Calculated properties

ZnO (P63mc) with F on 6.25% of the O sites (2.6×10²¹ cm⁻³), periodic array of neutral dopants, at the undoped r2SCAN lattice, site symmetry 3m; r²SCAN (remark: not checked against measurements); avg. NN bond length at the F atom 2.131 angstrom; shortest F nearest-neighbor distance 2.116 angstrom; longest first-neighbour distance around the fluorine atom 2.178 angstrom; F displacement from the substitutional site 0.02 angstrom; average nearest-neighbor distance of the replaced atom in the undoped crystal 1.973 angstrom